DFT results

WTeO₆ (101̄0) surface [R3̄], 4.4 Å slab; PBEsol; surface energy per unit area: 0.64 J m-2
TaYO₄ (010) surface [P2₁/c], 9.9 Å slab; PBEsol; surface energy per unit area: 1.05 J m-2
LaSO (110) surface [Cmce], 8.0 Å slab; PBE (remark: doubtful: it includes the strain energy of another functional's geometry); surface energy per unit area: 0.90 J m-2
AlGaO₃ (112̄0) surface [R3c], 7.3 Å slab; PBEsol+D3(BJ) (remark: doubtful: it includes the strain energy of another functional's geometry); surface energy per unit area: 2.31 J m-2
rock-salt PbS (001) surface [Fm3̄m], 11.7 Å slab; LDA; surface energy per unit area: 0.30 J m-2
Pt2Si [I4/mmm], (100) surface, 3.9 Å film; PBEsol; surface energy per unit area: 1.80 J m-2
VTaC₂ (112̄0) surface [R3̄m], 6.2 Å slab; BLYP (remark: doubtful: it includes the strain energy of another functional's geometry); surface energy per unit area: 2.67 J m-2
PdNiGe₂ (100) surface [Pmn2₁], 7.0 Å slab; optB86b-vdW (remark: doubtful: it includes the strain energy of another functional's geometry); surface energy per unit area: 1.52 J m-2